{"formula": "trigonal lanthanum gadolinium oxide LaGdO₃", "sg": "P3m1", "case": "-2% (0001) biaxial strain", "xc": "DFT-PBE", "largest spin moment on one atom [μB]": 6.772, "energy relative to the unstrained cell [meV/atom]": 10.22, "mean in-plane stress, positive in tension [GPa]": -5.229}
{"formula": "Pb₂SSe", "case": "isolated sheet, +2% equibiaxial in-plane strain", "xc": "DFT-PBEsol", "electron affinity [eV]": 3.16}
{"formula": "AuAlO2", "sg": "P4/mmm", "xc": "DFT (LDA)", "density of states within about 0.2 eV of the Fermi level [states/eV per atom]": 0.320, "mean Fermi velocity [10⁵ m/s]": 2.185}
{"formula": "InAlP2", "sg": "P-4m2", "case": "+0.5% uniaxial strain along [001]", "xc": "revPBE+D3(BJ)", "volume [Å³ per atom]": 22.3}
{"formula": "KPb2PCl2", "sg": "P-6m2", "case": "at 2 GPa", "xc": "HSE06@PBE", "calculated band gap [eV]": 0.44}
{"formula": "orthorhombic Ta-Nb-Mo compound TaNbMo₂", "sg": "Pmmm", "case": "+3% [010]/[001] shear strain", "xc": "DFT-PBEsol", "mean distance to the nearest neighbour [Å]": 2.742, "shortest distance from Nb to its first shell of neighbours [Å]": 2.742, "longest distance from Nb to its first shell of neighbours [Å]": 2.792}
{"formula": "hexagonal indium gallium telluride InGaTe₃", "sg": "P6₃/mmc", "xc": "DFT-r2SCAN", "density [g/cm³]": 5.845, "mean distance to the nearest neighbour [Å]": 2.835, "lattice constant a [Å]": 4.553, "lattice constant c [Å]": 17.96, "mean distance from the Te site to its first shell of neighbours [Å]": 2.917}
{"formula": "rhombohedral Ga₄PAsSb₂", "sg": "R3m", "xc": "DFT-PBEsol", "density [g/cm³]": 5.235, "mean distance to the nearest neighbour [Å]": 2.484, "lattice constant a [Å]": 4.132, "lattice constant c [Å]": 40.43, "mean distance from the Ga site to its 4 nearest neighbours [Å]": 2.532}